{"formula": "ordered Hf0.4Zr0.6N", "sg": "C2/m", "case": "V_Zr^{0} defect (site 1 of 2), 30-atom cell, from the pure elements", "xc": "DFT (PBE)", "remark": "doubtful: it includes the strain energy of another functional's geometry", "defect formation enthalpy ΔHf [eV]": 2.11}
{"formula": "Pd1 Sn1 (010) surface", "sg": "Pnma", "case": "5.9 Å film", "xc": "PET-OMat-S (machine-learned potential)", "surface energy γ [J/m²]": 0.88}
{"formula": "Ga1 In1 O6 Sc2", "sg": "R3", "case": "In_Ga^{0} defect, 40-atom cell", "xc": "HSE06 hybrid DFT", "theoretical widest DOS gap near the Fermi level EF [eV]": 4.961, "theoretical E_gap (HOMO-LUMO) [eV]": 4.961}
{"formula": "Ge2 Mo1 Si2 W1", "sg": "Amm2", "xc": "DFT (PBE)", "mean atomic volume [Å³ per atom]": 14.5}